| Crystal | System | Method | Largest ∠Cl–Sc–N [deg] |
|---|---|---|---|
| gaseous ScCl3(NCMe)⁺ | doublet, cation of: (acetonitrile)trichloroscandium | ωB97X-D3(BJ) | 115 |